We ran r2SCAN on Ru in Fm-3m (in uniaxial strain normal to (110), lateral lattice held) (remark: not checked against measurements; run without spin, though a magnetic state lies lower at the highest stress; approximate; only a few wavevectors were tested) and found that its true stress at the first instability (by a soft phonon) is 22.5 GPa and its engineering tensile strain at the first instability is 4.4 %.

When the step in which adsorbed CH2CHCHCH2 and adsorbed O react to give adsorbed CH2CHCHCH and adsorbed OH on Ir(100) is calculated with RPBE//rev-vdW-DF2 (remark: not checked against measurements), the reaction energy (each species adsorbed separately) is -0.24 eV.